Computed values

According to GGA-PBEsol, the (100) surface plane of tetragonal Sc4AsS3 [I4/mmm] (5.2-Å-thick slab) (remark: doubtful) has a DOS within ~0.2 eV of EF of 0.514 states/eV per atom.
According to GGA-PBEsol, a (110) film of WRh (about 8 Å thick ({100} on the underlying cubic axes)) has a DOS within ~0.2 eV of EF of 0.996 states/eV per atom.
According to GGA-PBEsol, tetragonal Pt4Cu5 [I4/mmm] has a DOS within ~0.2 eV of EF of 0.744 states/eV per atom.
At the LDA level, the (100) surface plane of tetragonal BaZn2Sb2 [P4/nmm] (10.1-Å-thick slab) shows a DOS within ~0.2 eV of EF of 0.384 states/eV per atom.
At the HSE level, a (001)-oriented film of Zr3As2 (~10 Å thick, outermost Zr replaced by Ti) shows a DOS within ~0.2 eV of EF of 0.415 states/eV per atom, a spin polarization ratio near the Fermi energy of -7.84 % and a largest on-site spin moment of 0.955 Bohr magnetons.
According to GGA-PBEsol, the (11-20) surface plane of rhombohedral chromium diboride (CrB2) [R-3m] (5.8-Å-thick slab) has a DOS within ~0.2 eV of EF of 0.500 states/eV per atom, a spin polarization ratio near the Fermi energy of 26.37 % and a largest on-site spin moment of 0.776 Bohr magnetons.
According to GGA-PBEsol, a (001) film of IrNiO4 (about 10 Å thick (on the ordered crystal's own axes)) has a DOS within ~0.2 eV of EF of 0.683 states/eV per atom, a spin polarization ratio near the Fermi energy of -7.39 % and a largest on-site spin moment of 0.347 Bohr magnetons.
According to GGA-PBEsol, the (001) surface plane of monoclinic Ti2VC2 [C2/m] (11.0-Å-thick slab) has a DOS within ~0.2 eV of EF of 0.742 states/eV per atom.
According to GGA-PBEsol, the (311) surface plane of Cu3Au-type TaIr3 (4.7-Å-thick slab) has a DOS within ~0.2 eV of EF of 0.885 states/eV per atom.
According to r2SCAN+SOC, the (11-20) surface plane of hexagonal TiTaAlN [P-6m2] (4.5-Å-thick slab) has a DOS within ~0.2 eV of EF of 0.540 states/eV per atom.
According to HSE, tetragonal Ta5W4 [I4/mmm] has a DOS within ~0.2 eV of EF of 0.662 states/eV per atom.
According to LDA, the (100) surface of TiNb3C2N2 [I4/mmm] (10.9 Å film) has a DOS within ~0.2 eV of EF of 0.426 states/eV per atom.
According to GGA-PBEsol, the (110) surface plane of cubic Hf2MnRh [Fm-3m] (11.2-Å-thick slab) has a DOS within ~0.2 eV of EF of 0.712 states/eV per atom, a spin polarization ratio near the Fermi energy of -37.78 % and a largest on-site spin moment of 2.454 Bohr magnetons.
At the GGA-PBEsol level, tetragonal LaScP [I4/mmm] shows a DOS within ~0.2 eV of EF of 1.348 states/eV per atom.
At the GGA-PBEsol level, the (11-20) surface of LaNiSi2 [R-3m] (3.9 Å film) shows a DOS within ~0.2 eV of EF of 0.908 states/eV per atom.
At the r2SCAN+SOC level, the (11-20) surface plane of trigonal MgIr2Sn2 [P-3m1] (8.9-Å-thick slab) shows a DOS within ~0.2 eV of EF of 0.511 states/eV per atom.
According to GGA-PBEsol, a (100) film of Y4Ru3Ni (about 7 Å thick ({110} on the underlying cubic axes), with Co for the outermost Ni) (remark: doubtful) has a DOS within ~0.2 eV of EF of 1.310 states/eV per atom.
According to WC, tetragonal ordered Mg0.2Zn0.8Pt [P4/mmm] has a DOS within ~0.2 eV of EF of 0.209 states/eV per atom.
According to r²SCAN, the (001) surface of TaW6 [I4/mmm] (11.1 Å film) has a DOS within ~0.2 eV of EF of 0.980 states/eV per atom.
According to HSE, a (101)-oriented film of Fe2Co4CGe2 (roughly 12 Å in thickness, a {111} face of the cubic parent, outermost cobalt substituted with rhodium) has a DOS within ~0.2 eV of EF of 0.150 states/eV per atom, a spin polarization ratio near the Fermi energy of 75.05 % and a largest on-site spin moment of 2.957 Bohr magnetons.
At the GGA-PBEsol level, the (100) surface plane of orthorhombic In2AlSb3 [Pmmn] (10.0-Å-thick slab) shows a DOS within ~0.2 eV of EF of 0.361 states/eV per atom.
According to r²SCAN, tetragonal ScZrInGa [P4mm] has a DOS within ~0.2 eV of EF of 0.900 states/eV per atom.
According to GGA-PBEsol, the (100) surface plane of orthorhombic Zr2IrPtSi2 [Pmn2_1] (3.9-Å-thick slab) (remark: doubtful: the average over energy may be far from the value at the Fermi level itself, and can even change the other way) has a DOS within ~0.2 eV of EF of 0.873 states/eV per atom.
According to HISS, a (010)-oriented film of AuSn4 (approximately 12 Å thick) (remark: doubtful) has a DOS within ~0.2 eV of EF of 0.405 states/eV per atom.
According to MS-B86bl, the (10-10) surface plane of trigonal Mg6Rh2Pd [P-3m1] (7.8-Å-thick slab) has a DOS within ~0.2 eV of EF of 0.410 states/eV per atom.
At the r²SCAN level, the (311) surface plane of cubic Y3Al [Pm-3m] (8.5-Å-thick slab) shows a DOS within ~0.2 eV of EF of 1.256 states/eV per atom.
At the r²SCAN level, tetragonal Fe8Co [I4/mmm] shows a DOS within ~0.2 eV of EF of 0.636 states/eV per atom, a spin polarization ratio near the Fermi energy of -60.28 % and a largest on-site spin moment of 2.851 Bohr magnetons.
At the r²SCAN level, the (010) surface plane of monoclinic RuCuO4 [P2_1/c] (8.7-Å-thick slab) shows a DOS within ~0.2 eV of EF of 0.532 states/eV per atom.
According to HSE, the (100) surface plane of tetragonal BaPtGa [P4/nmm] (6.9-Å-thick slab) has a DOS within ~0.2 eV of EF of 0.479 states/eV per atom.
At the GGA-PBEsol level, the (010) surface plane of monoclinic NiV2S4 [C2/m] (6.3-Å-thick slab) shows a DOS within ~0.2 eV of EF of 0.759 states/eV per atom.
At the r²SCAN level, the (110) surface plane of tetragonal CoPtCuAl5 [P4mm] (10.0-Å-thick slab) shows a DOS within ~0.2 eV of EF of 0.350 states/eV per atom, a spin polarization ratio near the Fermi energy of 2.84 % and a largest on-site spin moment of 1.187 Bohr magnetons.
According to r2SCAN+rVV10, the (110) surface plane of tetragonal NbPd [P4/mmm] (9.8-Å-thick slab) has a DOS within ~0.2 eV of EF of 0.937 states/eV per atom.